{"formula": "gas-phase reaction GaCl3(py) → GaCl3 + pyridine", "case": "py: pyridine", "xc": "ωB97M-V//PBE0-D3(BJ)", "remark": "this method missed its lab check", "reaction Gibbs free energy at 700 K and 1 bar [kJ mol⁻¹]": 29}
{"formula": "single Ag-for-Ti substitution 0.8 Å under the mixed Si–Ti termination of TiSi(210)", "case": "axes b < c < a", "xc": "rev-vdW-DF2", "remark": "this method missed its lab check on pure metals", "substitution energy of Ag for Ti relative to bulk Ag and bulk Ti [eV]": 2.02, "energy change on moving the impurity to this site from an equivalent site 5.1 Å below the surface [eV]": -1.23}
{"formula": "fluorinated monoclinic ZrO2(001), with 7.5 bridging F per nm²", "case": "etch step *ZrF2 + *O + HF(g) + H2O(g) → *ZrF2-F + *O-H + H2O(g) (HF splitting its H-F bond over ZrF2 and O, with H2O as the proton's relay), 1.07 nm² cell", "xc": "HSE06-D3(BJ)//r2SCAN+rVV10", "remark": "not checked against measurements", "ΔE_ads of the co-adsorbed reactant pair (negative if favorable) [eV]": -1.86, "relative energy of the separated products (separated reactants = 0) [eV]": -1.41, "ΔE (separated reactants → adsorbed products) [eV]": -2.04, "desorption energy E_des of the volatile product [eV]": 0.63}
{"formula": "hydroxylated hexagonal La2O3(0001), with 10.0 OH per nm²", "case": "Al atom (in AlCl; bonded to Cl, and to 3 O of the surface) of the adsorbed product of the step O-H* + O-AlMeCl* → (O)2AlCl* + CH4 (earlier: AlMe2Cl monomer binds at O-H and loses Me as CH4), coverage 0.83 per nm²", "xc": "r2SCAN on r2SCAN+rVV10 geometries", "remark": "one of several forms of this termination; the surface is metastable, as it has a lower form; the product may have lower forms", "Bader charge on Al in the ground state [e]": 2.44}
{"formula": "gas-phase reaction Cr(CO)5(CNMe) → Cr(CO)5 + CNMe", "case": "CNMe: methyl isocyanide", "xc": "ωB97M-V//PBE0-D3(BJ)", "remark": "this method missed its lab check", "reaction Gibbs free energy at 700 K and 1 bar [kJ mol⁻¹]": 64}
{"formula": "polar orthorhombic hafnium oxide", "sg": "Pca2_1, orthorhombic", "case": "oxygen interstitial (O_i), net spin 0 μB at charge 0 and 1 μB at charge -1", "xc": "r2SCAN meta-GGA", "remark": "a lower electronic state was found; one charge is never the lowest (negative U); from an extrapolated curve; such values missed their lab check", "energy released on relaxing charge state -1 from the equilibrium geometry of charge state 0 to its own [eV]": 3.61, "Huang–Rhys factor in charge state -1, starting from the geometry of charge state 0": 99}
{"formula": "reaction SiH3CH3* → CH3* + SiH3* on Si-terminated TaSi2(10-12) precovered with 7.9 CH3 per nm²", "case": "1.53 nm² cell", "xc": "harmonic transition-state theory on r2SCAN+rVV10//rev-vdW-DF2", "remark": "the same calculation in rev-vdW-DF2 missed its lab check on clean surfaces' barriers; the surface itself rearranges; the layer rearranges into a lower form than its reference; an adsorbed state may be short-lived; the layer has a lower arrangement that the search missed; the barrier may be too high, as the path starts above the reactants' lowest state; counts from the reactant's rearranged layer; the top may be too high, as its layer is in a higher form than the reactant's; further bonds break past the saddle", "log10(k1/s⁻¹), forward step, T = 200 °C": -12.4, "log10(k1/s⁻¹), forward step, T = 300 °C": -8.1, "log10(k1/s⁻¹), forward step, T = 400 °C": -5.0}
{"formula": "rutile SnO2(110), hydroxylated with 4.7 terminal OH/nm² and 4.7 bridging OH/nm²", "case": "reaction O-H* + InMe2(dmp) → O-InMe(dmp)* + CH4 (first ligand exchange; dmp = 3-dimethylaminopropyl), 1.29 nm² cell", "xc": "rev-vdW-DF2//r2SCAN+rVV10", "remark": "not checked against measurements; sensitive to the slab's thickness", "adsorption energy prior to reaction, negative for binding [eV]": -0.51}
{"formula": "all-amorphous Al2O3-on-SiO2 stack", "case": "O atom (bonded to 3 Al at 1.75 to 1.88 Å; 4.2 Å from the defect's centre; 5.3 Å into the amorphous Al2O3 from the other interface) at interstitial H (charge +1; 5.1 Å into the amorphous Al2O3 from the interface) in a stack", "xc": "HSE06 hybrid DFT", "remark": "one small model of the interface; includes a wider rearrangement of the stack", "oxygen partial atomic charge (IAO scheme, ground state) [e]": -0.87}
{"formula": "amorphous Ga-Zn oxide (Ga:Zn = 5:1)", "case": "O atom (bonded to 2 Ga and 1 Zn; 3.44 Å from the defect) at an O vacancy (charge +2; the missing O was bonded to 2 Ga and 1 Zn; nearest metals Ga at 1.6 Å, Ga at 2.4 Å, Zn at 2.8 Å, Ga at 3.4 Å and Ga at 3.6 Å)", "xc": "r2SCAN meta-GGA", "remark": "such values missed their lab check; a learned potential made the glass", "¹⁷O quadrupole coupling C_Q (eQV_zz/h) [MHz]": 6.00, "quadrupolar asymmetry parameter ηQ": 0.53}
{"formula": "indium interstitial near the heterointerface of an amorphous Al2O3 film on amorphous InGa3Zn2O8", "case": "2.8 Å into the amorphous InGa3Zn2O8 from interface 1, bonded to 6 O at charge +3, bonded to 1 Ga + 3 O at charge +1", "xc": "r2SCAN meta-GGA", "remark": "one site in one model; a metastable level in HSE06; the glass itself may hold the carrier; the same calculation in HSE06 missed its lab check", "thermodynamic transition level ε(+2/+1) relative to the valence band maximum of amorphous InGa3Zn2O8 [eV]": 1.70}
{"formula": "elementary step MoBr4* → MoBr3* + Br* on CO-covered Mo(110) with 10.7 preadsorbed CO per nm²", "case": "1.12 nm² cell", "xc": "harmonic transition-state theory on r2SCAN+rVV10//rev-vdW-DF2", "remark": "the same calculation in rev-vdW-DF2 missed its lab check on clean surfaces' barriers; any barrier to entering the layer is left out; may be too fast, as any rise to the separated fragments isn't counted", "log10(reaction probability per collision from the gas) at 300 °C, site blocking by the layer ignored": 0.0}
{"formula": "amorphous silicon oxycarbide with 9% C and no H (modelled as Si42C10O64)", "case": "reaction Si-O + HBr → Si-Br + H-O of one molecule with one Si-O bond, at one 1.65 Å bond picked for a low transition state, with the attacked Si bonded to 3 O and 1 C, and the leaving O to 2 Si at an angle of 92° to the bond", "xc": "PBE0-D3(BJ) on r2SCAN+rVV10 geometries", "remark": "not checked against measurements; the glass is a bond-switching model", "pre-reactive complex energy relative to the separated reactants (free molecule and empty glass) [eV]": -0.56}
{"formula": "amorphous Al2O3 with a surface OH density of 7.2 nm⁻²", "case": "C atom (bonded to 3 H and C; one of 8 alike) of intact adsorbed Hf(OiPr)4, coverage 0.45 per nm²", "xc": "HSE06 ΔSCF on r2SCAN+rVV10 geometries", "remark": "its lab check passed, but had no case like this; one small patch, and a learned potential made the glass; the surface is metastable, as it has a lower form", "C 1s core-level binding energy (CLBE, from the surface's pre-adsorption vacuum level, aligned to one measured peak) [eV]": 289.47}
{"formula": "gaseous BMe2(CH2SiMe3)", "case": "name: dimethyl(trimethylsilylmethyl)borane", "xc": "ωB97M-V without VV10//ωB97X-D3(BJ)", "remark": "not checked against measurements", "orientationally averaged static electronic polarizability [Å^3]": 17.1}
{"formula": "Zn-S bond breaking by HCl(aq) in ZnS modeled as a Zn(OH)(H2O)2-SH cluster", "case": "3 further explicit waters, etchant at 1 mol/L, its parts already together, an alternative to the lowest path found, a path on which the metal first binds the new group", "xc": "PBE0-D3(BJ)/SMD//B3LYP-D4", "remark": "this method missed its lab check; the metal has fewer neighbors than in many solids, so may react far more easily than its film; the metal may hold too few waters; ωB97M-V's barriers on metals are below measured ones", "overall free-energy barrier ΔG‡ (25 °C, largest climb from the reactants or any earlier minimum) [kJ mol⁻¹]": 73.4}
{"formula": "free-standing (111) slab of monoclinic (P21/c) ZrO2 with 6 cation layers", "case": "bare, doped with 1 Sr for Zr and 1 O vacancy per 49 Å² cell, dopants in the outermost cation layer", "xc": "r2SCAN on r2SCAN+rVV10 geometries", "remark": "not checked against measurements", "solution energy relative to rock-salt SrO and monoclinic ZrO2 [eV per Sr]": -0.649, "doping-induced change in the vacuum level difference (dopant-side surface minus opposite surface) [eV]": -0.35}
{"formula": "single W adatom on one layer of pseudomorphic Cu on Rh(111)", "xc": "RPBE", "remark": "the same calculation in r2SCAN+rVV10 missed its lab check on metal adatoms; the adatom is metastable, as it's lower once it enters or rearranges the surface; it's partly embedded in the top layer; the added element's arrangement is assumed", "E_ads (vs. isolated atom, negative = bound) [eV]": -4.347}
{"formula": "pristine copper (111) substrate", "case": "F atom (bonded to Si; one of 2 alike) of intact adsorbed SiF2, coverage 1.14 per nm²", "xc": "PBEsol ΔSCF on r2SCAN+rVV10 geometries", "remark": "its lab check passed, but had no case like this", "binding energy of the F 1s photoemission line (zero at the Fermi level, calibrated using one measured line) [eV]": 685.51}
{"formula": "titanium disilicide (TiSi2)", "sg": "Fddd, orthorhombic", "case": "freestanding 1.24 nm (111) film, with a the shortest axis and c the longest, 20 atomic layers, both faces Si-terminated and cut 0.28 Å above the next Si layer, with 4.4 F atoms/nm² adsorbed in an ordered layer on the top face, 300 K, current along [1-10]", "xc": "PBEsol on rescaled r2SCAN geometries", "remark": "not checked against measurements; for the clean film: partly reconstructed from the ideal cut", "G_bal/G_bal,clean along the same crystal direction": 0.915}
{"formula": "cubic BAs", "sg": "F-43m", "case": "Rh on B's site", "xc": "DD-RSH-CAM", "lowest value of q among the stable charge states [e]": -1}
{"formula": "tetragonal BaTiO3", "sg": "P4mm", "case": "Br on O's site, on the 1b site with 2 Ti neighbours at a mean 2.05 Å, with the pure elements as reservoirs", "xc": "r2SCAN with HSE06 band edges", "remark": "the perfect host is probably unstable at 0 K; not checked against measurements", "midgap formation energy [eV]": 3.92, "defect charge state q (EF at midgap) [e]": 1}
{"formula": "freely suspended single-layer graphene", "case": "one impact of a neutral 50 eV Ar atom, incident along the normal, on a line that passes 0.76 Å from C at the top and 0.86 Å from C at the top, slab at 0 K, depths below the host's highest atom, negative above it", "xc": "r2SCAN molecular dynamics", "remark": "one trajectory, not a mean", "substrate kinetic energy Ek at 29.4 fs [eV]": 19.08, "substrate kinetic energy Ek at 43.2 fs [eV]": 14.91, "substrate kinetic energy Ek at 73.1 fs [eV]": 13.72, "substrate kinetic energy Ek at 101.5 fs [eV]": 15.01, "substrate kinetic energy Ek at 133.1 fs [eV]": 15.48, "substrate kinetic energy Ek at 153.3 fs [eV]": 16.94}
{"formula": "tantalum trialuminide (TaAl3)", "sg": "I4/mmm, tetragonal", "case": "D022 structure, in tension along [100], other stresses relaxed", "xc": "r2SCAN meta-GGA", "length of the most stretched Ta–Al bond at 12.5% tensile strain [Å]": 3.033}
{"formula": "180° DW on (21-30) in wurtzite-type CuBr", "case": "an IDB* with a kink every 2½ cells, whose step moves those kinks, at -3% biaxial strain across the polar axis", "xc": "r2SCAN+rVV10", "remark": "not checked against measurements; small changes of the gap are unreliable", "calculated bandgap energy (of a single domain, on the supercell's k-mesh) [eV]": 0.95, "calculated bandgap energy (with the walls, on the supercell's k-mesh) [eV]": 0.94, "VBM position relative to the single-domain VBM [eV]": -0.05, "CBM shift with respect to the single domain [eV]": -0.06}
{"formula": "boron nitride (BN)", "case": "primary B recoil, hexagonal BN structure, bonded to 3 N, 192-atom cell at 0 K, at r2SCAN+rVV10's lattice, kicked about 3° off [10-10], 59° from pointing at a bonded neighbour, on a line that passes 0.1 Å from the N atom 2.9 Å ahead, one trajectory after a recoil of 67.5 eV", "xc": "r2SCAN molecular dynamics", "recoil atom displacement after 23.33 fs [Å]": 1.96, "recoil atom displacement after 35.21 fs [Å]": 1.40, "recoil atom displacement after 50.65 fs [Å]": 0.19, "recoil atom displacement after 77.15 fs [Å]": 0.23, "recoil atom displacement after 115.13 fs [Å]": 0.41, "recoil atom displacement after 171.07 fs [Å]": 0.30}
{"formula": "wurtzite-structure Zn0.67Mg0.33O with 4.17% of its cation sites occupied by Be", "case": "stress-free, one quasi-random Zn30Mg16Be2O48 cell, uniform polarization reversal through the layered hexagonal structure", "xc": "GGA-PBEsol", "remark": "the same calculation in r2SCAN+rVV10 missed its lab check; real films switch at far lower fields", "intrinsic Ec from the steepest slope of the path (forward) [MV/cm]": 14.0, "intrinsic coercive field from the maximum slope of the switching path, backward [MV/cm]": 13.7}
{"formula": "SiO2 on (001)-oriented Si", "case": "Si dangling bond (backed by three Si, a model of the Pb1 centre) near the interface, 0.6 Å into the Si from interface 2, total charge 0, reaction: Si-H + H2S → Si-SH + H2", "xc": "r2SCAN meta-GGA", "remark": "one path at one site in one model; the reactants have a lower arrangement; not checked against measurements", "reactant-state energy measured from the neutral passivated site and a gas-phase H2S molecule at infinite separation [eV]": 0.95}
{"formula": "the reaction Al(acac)(CH3)* → Al(CH3)* + acac* on Pt(111)", "case": "acac: acetylacetonate", "xc": "RPBE//rev-vdW-DF2", "remark": "this method puts whole depositions too far uphill", "reaction energy relative to isolated adsorbed species, without coadsorbate interactions [eV]": 1.55}
{"formula": "the reaction Si2Cl6* → SiCl2SiCl3* + Cl* on Co/Si-terminated CoSi(100) precovered with 2.6 acac per nm²", "case": "1.56 nm² cell, acac: acetylacetonate", "xc": "harmonic transition-state theory on r2SCAN+rVV10//rev-vdW-DF2", "remark": "the same calculation in rev-vdW-DF2 missed its lab check on clean surfaces' barriers; getting through the layer probably has a higher barrier; the slab's lower magnetic state isn't used; may be too fast, as any rise to the separated fragments isn't counted", "log10(k1/s⁻¹), forward step, T = 200 °C": 2.6, "log10(k1/s⁻¹), forward step, T = 300 °C": 4.1, "log10(k1/s⁻¹), forward step, T = 400 °C": 5.2, "log10(reaction probability per collision from the gas) at 300 °C, site blocking by the layer ignored": -8.4}
{"formula": "zinc blende gallium phosphide", "sg": "F-43m, cubic", "case": "silver on the gallium site (Ag_Ga), net spin 1 μB at charge -1 and 0 μB at charge -2", "xc": "DD-r2SCAN + one-dimensional multiphonon theory with HSE06 coupling", "remark": "from an extrapolated curve; other routes probably dominate; such values missed their lab check badly, and real capture can be far faster", "σp (direct multiphonon, 300 K, q = -2) [cm²]": 1.8e-24}
{"formula": "outward diffusion of S at the Si-terminated IrSi(011) surface", "case": "axes b < a < c, 1.3 S atoms/nm², from its most stable site up to 2.15 Å deep to that on the surface", "xc": "rev-vdW-DF2", "remark": "not checked against measurements; metastable, as a structure with a displaced host atom lies over 1 eV lower; a whole plane shifted sideways, so it may depend on the slab's size; a lower route may have been missed; the saddle leads to a state with a displaced host atom", "overall energy barrier without zero-point correction [eV]": 0.43, "zero-point vibrational energy (ZPVE) correction to the barrier height [eV]": -0.03, "pre-exp. factor (300 °C) [s⁻¹]": 9.8e+12}